DFT results

Crystal; Method; Remark; log10 of the thermal desorption rate constant k_des in s⁻¹ at 200 °C; log10 of the thermal desorption rate constant k_des in s⁻¹ at 300 °C; log10 of the thermal desorption rate constant k_des in s⁻¹ at 400 °C
cyclo-CH2CH2CH2CH2CH2CH2CHCH adsorption structure on Ir(211); detailed balance with unit sticking on optB88-vdW//rev-vdW-DF2; the same calculation in rev-vdW-DF2 missed its lab check on binding energies; -6.5; -2.3; 0.7